First-principles data

At the r²SCAN+rVV10 level, K2PtBi2 (P21/c) shows a formation energy from the elements of -0.42 eV/atom.
According to GGA-PBE, SmAlO3 (R-3c) has a formation energy from the elements of -3.24 eV/atom. In experiments on SmAlO3 (perovskite, Pnma), the formation enthalpy is -1790 kJ/mol, or -3.7104 eV/atom (298 K).
According to r²SCAN+rVV10, orthorhombic calcium gallium arsenide (Ca<sub>5</sub>Ga<sub>2</sub>As<sub>6</sub>) (Pbam, #55) has a formation energy from the elements of -1.14 eV/atom.
At the r2SCAN meta-GGA level, rhombohedral scandium titanium carbide (Sc<sub>3</sub>Ti<sub>2</sub>C<sub>5</sub>) (R-3m, #166) shows a formation energy from the elements of -0.72 eV/atom.